Calculated properties

Compound; Case; Theory; Mean distance from Si to 3 Si neighbours (for the defect's Si) [Å]
4H-SiC; complex formed by Sc replacing Si and a Si-on-C antisite, 4H polytype, charge 0, C3v symmetry; HSE06 at r2SCAN's lattice; 2.171